Simulation summary

A complex of O substituting for C and Be substituting for Si in 4H-carborundum (No. 186) (charge-state-specific ground-state geometry) was studied in DD-r²SCAN (remark: not checked against measurements), where its V_rel (q = 0) equals -2.7 Å³, its slope of the defect formation energy versus biaxial strain in the (001) plane (tensile positive) for charge state 0 equals 39 meV/%, its dE_f/dε for uniaxial stress ∥ [100] (ε > 0 in tension, q = 0, min. over orientations) equals -8 meV/% and its maximum ∂E_form/∂ε over orientations, uniaxial tension along [100] with lateral relaxation, charge state 0 equals 62 meV/%.